Simulation summary

| Crystal | Case | Method | Remark | Soft-mode frequency along a [cm-1] | Soft-mode frequency along b [cm-1] | Soft-mode frequency along c [cm-1] | Soft-mode share of the ionic permittivity along a | Soft-mode share of the ionic permittivity along b | Soft-mode share of the ionic permittivity along c |
|---|---|---|---|---|---|---|---|---|---|
| rutile-type TiO₂ with 1 Nd and 1 Ta substituted on the Ti sublattice per 16-formula-unit cell | most stable of the configurations tested, unstressed, monoclinic Cm, axes as in ideal rutile with a ≤ b | r²SCAN+rVV10 | this method missed its lab check; the rutile cell is partly reconstructed; the rutile cell can't hold a distortion that may lower it; the cell is polar, so this may be a frozen ferroelectric's response; undoped rutile TiO2 comes out much too soft | 80 | 80 | 64 | 0.39 | 0.39 | 0.22 |
| CaO:Zn (rock salt, 4 Zn_Ca in 16 f.u.) | one SQS realization, zero-stress geometry, s.g. P1, a ≤ b ≤ c in pseudocubic notation | DFT (PBEsol) | the same calculation in r2SCAN+rVV10 missed its lab check; functionals give different space groups | 103 | 67 | 81 | 0.14 | 0.28 | 0.13 |
| B1 MgO in which 2 Mg atoms are replaced by Ti and 4 more by Li, in 16 formula units | zero-stress geometry in C2/m, lowest-energy atomic arrangement found, axes chosen so that apc ≤ bpc ≤ cpc | DFT (PBEsol) | the same calculation in r2SCAN+rVV10 missed its lab check | 245 | 245 | 189 | 0.14 | 0.14 | 0.21 |